Simulation summary

Task: estimate the DFT-r2SCAN result for an O atom (bonded to 2 In and 1 Zn; 3.83 Å from the defect) at an O vacancy (charge 0; the missing O was bonded to 1 In, 1 Ga and 1 Zn; nearest metals Ga at 1.5 Å, In at 1.9 Å, Zn at 3.0 Å, Zn at 3.4 Å and Zn at 3.7 Å) in amorphous InGaZnO4 of low density (5.24 g/cm³) (remark: not checked against measurements; a learned potential made the glass; with the core hole its sign may differ).
Answer: initial-state contribution to the O 1s binding energy shift from the average over O atoms in the defect-free film -0.76 eV and ΔEB(O 1s, initial state) with respect to the same site in the defect-free cell -0.02 eV